According to GGA-PBE, Ag3CdNiSe4 (P-43m) (no spin) has an atomic volume of 25 Å^3/atom.